Calculations on gaseous CdF (name: cadmium monofluoride) with ωB97M-V//ωB97X-D3(BJ) (remark: not checked against measurements) yield a vertical ionization energy of 8.98 eV, an adiabatic ionization energy of 8.90 eV, a vertical electron affinity of 1.97 eV, an adiabatic electron affinity of 2.11 eV and an anion vertical detachment energy of 2.33 eV.

With B2GP-PLYP-D3(BJ)//ωB97X-D3(BJ), we obtain for gaseous SiH2(OEt)2 (name: diethoxysilane) (remark: not checked against measurements) a vertical ionization energy of 10.59 eV and an adiabatic ionization energy of 9.76 eV.

With PBE0-D3(BJ)//ωB97X-D3(BJ), we obtain for gaseous Ni(CNMe) (name: (methyl isocyanide)nickel) (remark: not checked against measurements; the double hybrid and the other functionals disagree) a vertical ionization energy of 6.06 eV, an adiabatic electron affinity of 0.28 eV and an anion vertical detachment energy of 0.60 eV.

With CCSD(T)//ωB97X-D3(BJ), we obtain for gaseous Hf(NMe2) (name: (dimethylamido)hafnium) (remark: not checked against measurements; spin-contaminated) a vertical ionization energy of 6.02 eV and an adiabatic ionization energy of 5.93 eV.

Calculations on gaseous C2F5Cl (name: chloropentafluoroethane) with B2GP-PLYP-D3(BJ)//ωB97X-D3(BJ) yield a vertical ionization energy of 12.92 eV and an adiabatic ionization energy of 11.94 eV.

With r²SCAN-D4//ωB97X-D3(BJ), we obtain for gaseous GeH3Me (name: methylgermane) (remark: not checked against measurements) a vertical ionization energy of 11.06 eV and an adiabatic ionization energy (the cation is in loosely held pieces) of 9.63 eV.

Calculations on gaseous AsH2(OiPr) (name: isopropoxyarsine) with r²SCAN-D4//ωB97X-D3(BJ) (remark: not checked against measurements) yield a vertical ionization energy of 9.54 eV.

Calculations on gaseous SnF2I (name: difluoroiodotin) with CCSD(T)//ωB97X-D3(BJ) (remark: not checked against measurements) yield a vertical ionization energy of 9.62 eV, an adiabatic ionization energy of 8.89 eV and an adiabatic electron affinity of 4.04 eV.

With r²SCAN-D4//ωB97X-D3(BJ), we obtain for gaseous GaMe(dmae) (name: (2-dimethylaminoethoxo)(methyl)gallium) (remark: not checked against measurements) a vertical ionization energy of 6.35 eV, an adiabatic ionization energy of 5.21 eV, a vertical electron affinity of 0.20 eV, an adiabatic electron affinity of 0.77 eV and an anion vertical detachment energy of 1.33 eV.

With r²SCAN-D4//ωB97X-D3(BJ), we obtain for gaseous Ga(CF3)3 (name: tris(trifluoromethyl)gallium) (remark: this method's mean absolute error is over its lab check's limit) a vertical ionization energy of 10.95 eV.

Calculations on gaseous InMe(AsH3) (name: (arsine)(methyl)indium) with PBE0-D3(BJ)//ωB97X-D3(BJ) (remark: not checked against measurements) yield a vertical ionization energy of 7.07 eV, an adiabatic ionization energy of 6.77 eV and a vertical electron affinity of 0.15 eV.

Calculations on gaseous Al(CH2tBu)Cl2 (name: dichloro(neopentyl)aluminium) with r²SCAN-D4//ωB97X-D3(BJ) (remark: this method's mean absolute error is over its lab check's limit) yield a vertical ionization energy of 9.63 eV.

Calculations on gaseous MoF5(SMe) (name: pentafluoro(methanethiolato)molybdenum) with PBE0-D3(BJ)//ωB97X-D3(BJ) (remark: not checked against measurements) yield a vertical ionization energy of 10.46 eV, an adiabatic ionization energy of 9.52 eV, a vertical electron affinity of 3.06 eV, an adiabatic electron affinity of 3.82 eV and an anion vertical detachment energy of 4.16 eV.

With B2GP-PLYP-D3(BJ)//ωB97X-D3(BJ), we obtain for gaseous [TaCl5]2 (name: tantalum pentachloride dimer) (remark: not checked against measurements) a vertical ionization energy of 10.86 eV, an adiabatic ionization energy of 9.79 eV, a vertical electron affinity of 2.65 eV, an adiabatic electron affinity of 3.00 eV and an anion vertical detachment energy of 3.31 eV.

Calculations on gaseous RhH(PF3)2 (name: hydridobis(trifluorophosphine)rhodium) with r²SCAN-D4//ωB97X-D3(BJ) (remark: not checked against measurements) yield a vertical ionization energy of 8.86 eV, an adiabatic ionization energy of 8.01 eV, a vertical electron affinity of 1.25 eV, an adiabatic electron affinity of 1.90 eV and an anion vertical detachment energy of 2.44 eV.

Calculations on gaseous GeH(NH2) (name: amidohydridogermanium) with B2GP-PLYP-D3(BJ)//ωB97X-D3(BJ) (remark: not checked against measurements) yield a vertical ionization energy of 9.03 eV, an adiabatic ionization energy of 8.65 eV, an adiabatic electron affinity of 0.10 eV and an anion vertical detachment energy of 0.35 eV.

With r²SCAN-D4//ωB97X-D3(BJ), we obtain for gaseous BiBr (name: bismuth monobromide) (remark: not checked against measurements) a vertical ionization energy of 8.10 eV, an adiabatic ionization energy of 8.10 eV, a vertical electron affinity of 1.43 eV, an adiabatic electron affinity of 1.64 eV and an anion vertical detachment energy of 1.64 eV.

With ωB97M-V//ωB97X-D3(BJ), we obtain for gaseous Cu(NH2) (name: amidocopper) (remark: not checked against measurements) a vertical ionization energy of 8.38 eV, an adiabatic ionization energy of 7.88 eV, a vertical electron affinity of 0.58 eV, an adiabatic electron affinity of 0.62 eV and an anion vertical detachment energy of 0.66 eV.

With r²SCAN-D4//ωB97X-D3(BJ), we obtain for gaseous RuCl2(CO)4 (name: tetracarbonyldichlororuthenium) (remark: not checked against measurements) a vertical ionization energy of 9.30 eV, an adiabatic ionization energy of 9.12 eV, a vertical electron affinity of 1.12 eV, an adiabatic electron affinity (the anion is in loosely held pieces) of 1.83 eV and an anion vertical detachment energy (the anion is in loosely held pieces) of 3.23 eV.

With ωB97M-V//ωB97X-D3(BJ), we obtain for gaseous Ti(NEt2)2 (name: bis(diethylamido)titanium) (remark: not checked against measurements) a vertical ionization energy of 5.64 eV, an adiabatic ionization energy (the cation is rearranged) of 5.14 eV, an adiabatic electron affinity of 0.34 eV and an anion vertical detachment energy of 0.35 eV.

Calculations on gaseous SnCl(OEt) (name: chloro(ethoxo)tin) with r²SCAN-D4//ωB97X-D3(BJ) (remark: not checked against measurements) yield a vertical ionization energy of 9.45 eV, an adiabatic ionization energy of 9.02 eV, a vertical electron affinity of 0.88 eV, an adiabatic electron affinity of 1.14 eV and an anion vertical detachment energy of 1.29 eV.

Calculations on gaseous SbFCl (name: chlorofluoroantimony) with B2GP-PLYP-D3(BJ)//ωB97X-D3(BJ) (remark: not checked against measurements) yield a vertical ionization energy of 8.50 eV, an adiabatic ionization energy of 8.43 eV and a vertical electron affinity of 1.37 eV.

With r²SCAN-D4//ωB97X-D3(BJ), we obtain for gaseous SiHCl2I (name: dichloroiodosilane) (remark: this method's mean absolute error is over its lab check's limit) a vertical ionization energy of 9.86 eV.

With ωB97M-V//ωB97X-D3(BJ), we obtain for gaseous RuOBr3 (name: tribromooxoruthenium) (remark: not checked against measurements) a vertical ionization energy of 9.72 eV, an adiabatic ionization energy of 9.54 eV, a vertical electron affinity of 3.70 eV, an adiabatic electron affinity of 4.07 eV and an anion vertical detachment energy of 4.25 eV.

Calculations on gaseous SbH2Br (name: bromodihydridoantimony) with B2GP-PLYP-D3(BJ)//ωB97X-D3(BJ) (remark: not checked against measurements) yield a vertical ionization energy of 9.63 eV, an adiabatic ionization energy (the cation is rearranged) of 9.09 eV, a vertical electron affinity of 0.18 eV, an adiabatic electron affinity of 1.08 eV and an anion vertical detachment energy of 1.96 eV.

Calculations on gaseous Si(vinyl)2 (name: divinylsilicon) with CCSD(T)//ωB97X-D3(BJ) (remark: not checked against measurements) yield a vertical ionization energy of 8.28 eV, an adiabatic ionization energy of 7.78 eV, a vertical electron affinity of 0.76 eV, an adiabatic electron affinity of 0.97 eV and an anion vertical detachment energy of 0.95 eV.

With ωB97M-V//ωB97X-D3(BJ), we obtain for gaseous OsCl3 (name: osmium trichloride) (remark: not checked against measurements) a vertical ionization energy of 9.47 eV, an adiabatic ionization energy of 8.92 eV, a vertical electron affinity of 2.65 eV and an adiabatic electron affinity of 3.09 eV.

With CCSD(T)//ωB97X-D3(BJ), we obtain for gaseous MoCl(OH) (name: chloro(hydroxo)molybdenum) (remark: not checked against measurements) a vertical ionization energy of 8.34 eV, an adiabatic ionization energy of 7.86 eV, a vertical electron affinity of 1.01 eV, an adiabatic electron affinity of 1.55 eV and an anion vertical detachment energy of 1.99 eV.

With CCSD(T)//ωB97X-D3(BJ), we obtain for gaseous As4 (name: tetraarsenic) a vertical ionization energy of 8.94 eV and an adiabatic ionization energy of 8.44 eV.

With CCSD(T)//ωB97X-D3(BJ), we obtain for gaseous pyridazine a vertical ionization energy of 9.21 eV and an adiabatic ionization energy of 8.70 eV.

Calculations on gaseous HfHF2 (name: difluorohydridohafnium) with PBE0-D3(BJ)//ωB97X-D3(BJ) (remark: not checked against measurements) yield a vertical ionization energy of 8.22 eV, an adiabatic ionization energy of 7.70 eV, a vertical electron affinity of 0.80 eV, an adiabatic electron affinity of 0.79 eV and an anion vertical detachment energy of 0.88 eV.

With r²SCAN-D4//ωB97X-D3(BJ), we obtain for gaseous MoH2Cl (name: chlorodihydridomolybdenum) (remark: not checked against measurements) a vertical ionization energy of 8.91 eV, an adiabatic ionization energy (the cation is rearranged) of 8.21 eV, a vertical electron affinity of 1.19 eV, an adiabatic electron affinity of 1.88 eV and an anion vertical detachment energy of 2.65 eV.